Crystal; Space group; Case; Theory; Remark; Result
Bi1 O3 Sr1; I4/m; -; r2SCAN+rVV10; -; net magnetic moment 0.00 μB/atom
Au3 Ca1 Fe4 O12; Im-3; -; r2SCAN+U; -; net magnetic moment 0.00 μB/atom
BaLaTi2O5; P4/mmm; -; DFT-r2SCAN; the magnetic order is undecided; net magnetic moment 0.06 μB/atom
Cu1 Ge1 Li2; P4/nmm; -; DFT-r2SCAN; -; formation energy -0.29 eV/atom
Ac1 Nb1 O4; I41/a; gap: HSE06; the Bethe-Salpeter equation (on r2SCAN's bands); -; "binding energy of the lowest singlet exciton by the Bethe-Salpeter equation 1.362 eV; height of the first bright exciton above the lowest singlet 174 meV; total oscillator strength of the first bright exciton 0.32 per nm³; best-polarised oscillator strength of the first bright exciton 1.0 per nm³; height of the lowest singlet exciton above the lowest triplet 178.7 meV"
K2Ni2F9; P1; -; r2SCAN+U; -; computed band gap 0.46 eV
CaSiP2; I-42d; -; DFT-HSE06; -; volume 21.6 Å³/atom
Po1 S1 Se1; R3m; -; r2SCAN+rVV10; -; formation energy -0.10 eV/atom
Na2 O7 Si2 Zr1; P-1; -; DFT-HSE06; -; volume 12.7 Å³/atom
C2 N4 S2; C2/m; -; r2SCAN+D3; -; computed least direct gap 2.90 eV
MnF4; Cmce; -; DFT-HSE06; -; computed band gap 2.98 eV
Ag1 F6 Pb2 Tl1; P3m1; -; DFT-r2SCAN; -; formation energy -2.10 eV/atom
L12 MgAg3; Pm-3m; -; DFT-r2SCAN; -; "density 8.27 g/cm³; energy above competing phases 5 meV/atom; cohesive energy 2.70 eV/atom; states at Fermi level 0.28 per eV per atom"
Ba1 Ni2 Sb2; C2/m; -; DFT-r2SCAN; -; "density 7.13 g/cm³; energy above competing phases -6 meV/atom; cohesive energy 3.89 eV/atom; states at Fermi level 0.65 per eV per atom"
As1 Br1 Hg3 Se1; P3; -; DFT-HSE06; -; computed band gap 2.27 eV
Ni8 O9; Cm; -; r2SCAN+U; -; "density 6.36 g/cm³; states at Fermi level 0.23 per eV per atom"